Computed values

We ran VASP (PBE+U) on Ag(100)|NiO|NiO|NiO at +1.3% strain and found that its work function is 3.58 eV, its ordering energy is 56.9 meV and its work of separation is 0.474 J/m².
When the −0.8%-strained Pt/Co₃/Ag₁ heterostructure is calculated with Quantum ESPRESSO (ultrasoft), the work function is 4.65 eV.
When the Au(100)/MgO/NiO/MgO heterostructure under 2% compressive strain is calculated with PBE+U, the work function is 3.69 eV, the ordering energy is 84.1 meV, the film's stress is -7.75 N/m and the work of separation is 0.324 J/m².
We ran Quantum ESPRESSO (ultrasoft) on Rh/Co3/Cu1/Ag1 at +0.5% strain and found that its work function is 4.65 eV and its cap's work of separation is 3.83 J/m².
When the Ag(100)/MgO/NiO stack strained by −2% is calculated with our DFT code (r²SCAN), the work function is 3.81 eV, the ordering energy is 115 meV and the work of separation is 0.557 J/m².
We ran VASP (PBE+U) on Pd(100)|MgO|NiO|MgO at −0.7% strain and found that its work function is 3.49 eV, its ordering energy is 80.6 meV, its film's stress is -22.9 N/m and its work of separation is 0.678 J/m².